Simulation summary

thermal ALD of Co on Co(0001) from Co(iPr-amd)2, then H2O2, doses: 10 Pa for 2 s then 100 Pa for 10 s, with 5 s purges, iPr-amd: N,N'-diisopropylacetamidinate / a mean-field microkinetic model on rev-vdW-DF2 (worse than guessing on published processes) (remark: this model missed its lab check; may miss an oxide, with no Hubbard U; the precursor already loosens a ligand as it lands; the model has no sink for the precursor's carbon, so any that stays limits growth; saturation is unsure, as dense layers rebuild the surface; self-limited growth) / net Co growth per cycle (400 °C) 1.3 atoms/nm²